compound & symmetry & system & theory & remark & result \\
\hline
AlSb & F-43m & slip by 1/2[1-10] on (111), in the shuffle set, under 3% tensile strain along the plane's normal, counting the work against that constant stress & r²SCAN & not checked against measurements & unstable stacking energy, atoms relaxed only perpendicular to the fault plane 1011 mJ/m²; fractional slip displacement at the energy maximum, relaxed only along the plane normal 0.5; maximum restoring stress, relaxation along the plane normal only 7.80 GPa \\
Ta & Im-3m & slip by 1/2[1-11] on (110), under 2% compressive biaxial strain in the plane & PBEsol on r2SCAN geometries & not checked against measurements & unstable stacking energy, atoms relaxed only perpendicular to the fault plane 744 mJ/m² \\
zirconium & P6$_{3}$/mmc, #194 & slip by 1/3[-1-123] on the (11-22) plane & LDA on r2SCAN geometries & not checked against measurements & unstable stacking fault energy γ$_{usf}$ with in-plane relaxation also allowed 722 mJ/m² \\
gallium arsenide & F-43m, #216 & slip by 1/2[1-10] on the (111) plane, shuffle set, free-hole concentration of 2×10²⁰ cm⁻³ & LDA on r2SCAN geometries & not checked against measurements & unstable stacking energy, atoms relaxed only perpendicular to the fault plane 1201 mJ/m² \\